With r²SCAN, we obtain for LaMnFeP$_{2}$ (space group I$\bar{4}$m2) a mean atomic volume of 17.4 Å³/atom.
With r²SCAN, we obtain for V$_{3}$Fe (space group P4/mmm) an average Bader volume of V of 11.7 Å^3 and an average Bader volume of Fe of 15.4 Å^3.
Calculations on Sc2Rh3Pt3 (space group Pmmm) with r²SCAN yield a C$_{11}$ of 320 GPa, a C$_{12}$ of 160 GPa, a C$_{13}$ of 164 GPa, a C$_{22}$ of 319 GPa, a C$_{23}$ of 161 GPa and a C$_{33}$ of 315 GPa.
Calculations on LaGd2Mg3Ir2Pt (space group Amm2) with r²SCAN yield a magnitude of the spin contribution to the gadolinium magnetic moment in the presence of SOC of 7.07 Bohr magnetons.
With r²SCAN, we obtain for Pt$_{12}$ZnGa$_{3}$ (space group P4/mmm) a Pt 5d contribution to N(E$_{F}$) in states per eV per Pt atom of 0.84, a Zn 3d contribution to N(E$_{F}$) in states per eV per Zn atom of 0.015, a Ga 4s contribution to N(E$_{F}$) in states per eV per Ga atom of 0.17 and a Ga 4p contribution to N(E$_{F}$) in states per eV per Ga atom of 0.12.
Calculations on CeAsO$_{3}$ (space group P2$_{1}$/m) with r2SCAN+U yield a calculated E$_{g}$^dir of 1.80 eV.
With r2SCAN + spin-orbit coupling, we obtain for LiNiPaS$_{3}$ (space group P2$_{1}$/m) a r²SCAN bandgap including SOC of 0.07 eV.
With r2SCAN + spin-orbit coupling, we obtain for AgPbICl$_{2}$ (space group P2$_{1}$/m) an energy separation of the spin-split valence bands of 0.00 meV, a valence-band spin-splitting coefficient α of 0.00 eV Å, an energy separation of the spin-split conduction bands of 0.00 meV and a linear spin-splitting coefficient of the conduction band of 0.00 eV Å.
Calculations on TaVW2 (space group Fm-3m) with r²SCAN yield a 5d orbital population per Ta atom (occupied states) of 4.1, a centroid of the occupied Ta 5d PDOS (E$_{F}$ = 0) of -2.24 eV, a 3d orbital population per V atom (occupied states) of 3.9, a centroid of the occupied V 3d PDOS (E$_{F}$ = 0) of -1.49 eV, a 5d orbital population per W atom (occupied states) of 5.0 and a centroid of the occupied W 5d PDOS (E$_{F}$ = 0) of -2.10 eV.
Calculations on Hf$_{2}$NbAu (space group P4/mmm) with r²SCAN yield an intraband plasma frequency of 5.36 eV, a v$_{F}$,rms of 4.94 ×10⁵ m/s, a ρ$_{0λ}$ product of 8.74 ×10⁻¹⁶ Ω m², a min. plasma freq. of 4.50 eV, a largest intraband plasma frequency of 5.75 eV and a figure of merit ρλ along the optimal transport axis of 7.69 ×10⁻¹⁶ Ω m².
With r²SCAN, we obtain for PtCuSi (space group Pnma) an EFG V$_{zz}$ (Cu) of -3.19 ×10²¹ V/m², an EFG asymmetry parameter η at the Cu site of 0.52, a Cu quadrupolar coupling magnitude of 17.0 MHz, a highest ν$_{NQR}$(Cu) of 8.85 MHz, an EFG V$_{zz}$ (Si) of 4.85 ×10²¹ V/m² and an EFG asymmetry parameter η at the Si site of 0.48.
Calculations on K$_{2}$CdO$_{2}$ (space group Pbcn) with r²SCAN yield a ΔE$_{f}$ of -1.30 eV atom⁻¹.
Calculations on Li$_{2}$CaH$_{4}$ (space group I4$_{1}$/amd) with r²SCAN yield a hole effective mass m$_{h}$* in the (001) plane of 0.92 m_e and a c-axis hole mass m$_{h}$,c of 11 m_e.
With HSE06, we obtain for CuSO3 (space group C2/m) a maximum absolute site-projected moment within Cu spheres of 0.72 Bohr magnetons.
With r²SCAN, we obtain for Y$_{2}$CBi (space group R$\bar{3}$m) a 4d orbital population per Y atom (occupied states) of 1.9, a 2p orbital population per C atom (occupied states) of 3.4, a centroid of the occupied C 2p PDOS (E$_{F}$ = 0) of -1.88 eV, a 6s orbital population per Bi atom (occupied states) of 1.7, a centroid of the occupied Bi 6s PDOS (E$_{F}$ = 0) of -11.07 eV and a 6p orbital population per Bi atom (occupied states) of 3.5.
Calculations on Tb3WO6(BO3) (space group P63) with r²SCAN yield a bulk modulus B of 141 GPa.